Simulation summary

Compound & System & Functional & Remark & Result \\
\hline
surface-fluorinated monoclinic HfO₂(1̄11) (F areal density 18.3 nm⁻²) & recoil ejection of F from the surface, kick along the outward normal to the F atom, which has 1 F-Hf bond to the surface and is outermost, 1.31 nm² cell at 0 K, one trajectory after a recoil of 7.656 eV & r²SCAN molecular dynamics & - & ΔE_pot(t = 6.35 fs) 1.63 eV; ΔE_pot(t = 13.81 fs) 3.50 eV; ΔE_pot(t = 21.24 fs) 4.60 eV; ΔE_pot(t = 31.92 fs) 5.53 eV; ΔE_pot(t = 44.6 fs) 6.03 eV; ΔE_pot(t = 58.98 fs) 6.33 eV \\
a-Al₂O₃ with F (reconstructed) & one impact of a neutral 50 eV Ar atom, incident along the normal, aimed at a point 0.1 Å from the middle of the widest gap between the top atoms, on a line that passes 0.39 Å from Al 1.4 Å below the top and 1.55 Å from O 0.9 Å below the top, slab at 0 K, depths below the host's highest atom, negative above it & r²SCAN molecular dynamics & one trajectory, not a mean; a learned potential made the glass & ΔE_pot(t = 0.8 fs) -0.03 eV; ΔE_pot(t = 5 fs) -0.02 eV; ΔE_pot(t = 9.2 fs) 0.43 eV; ΔE_pot(t = 13.4 fs) 3.50 eV; ΔE_pot(t = 18.6 fs) 23.59 eV; ΔE_pot(t = 19.6 fs) 25.35 eV \\
initially bare Si(100), with buckled dimers (p(2×2)), after adding 8.5 F per nm² & one impact of a neutral 25 eV Ar atom, incident along the normal, on a line that passes 0.78 Å from F 1.4 Å above the top and 0.24 Å from Si 0.1 Å below the top, slab at 0 K, depths below the host's highest atom, negative above it & r²SCAN molecular dynamics & one trajectory, not a mean & ΔE_pot(t = 487.1 fs) 11.47 eV \\